Simulation summary

| Formula | Symmetry | System | experiment | Method | Surface energy σ [J/m2] |
|---|---|---|---|---|---|
| α-Mg(10-10) slab | - | 16.5 Å film | Mg (P63/mmc): mean surface energy 0.79 J/m² | PET-MAD-S 1.6 (machine-learned potential) | 0.69 |
| orthorhombic perovskite LaGaO3(001) slab | - | 11.0 Å film | - | DFT-PBEsol | 1.25 |
| GaAl2N2As(100) slab | P2_1 | 5.2 Å film | - | MACE-MPA-0 (machine-learned potential) | 0.45 |
| scheelite-type YAsO4(001) slab | - | 5.6 Å film | - | DFT-r2SCAN | 0.91 |
| HfNbN2 (hafnium niobium nitride) | P-6m2 | (11-20) face, 9.1 Å film | - | DFT-PBE | 2.32 |
| Ti2SiGe | Pmn21 | (100) surface, 3.7 Å film | - | DFT-PBEsol | 1.93 |
| Li4CaMgSi2 (lithium calcium magnesium silicide) | R3m | (11-20) face, 11.2 Å film | - | PET-OMat-S (machine-learned potential) | 0.71 |
| orthorhombic ZnSb(010) slab | Pbca | 11.7 Å film | - | SevenNet-0 (machine-learned potential) | 0.28 |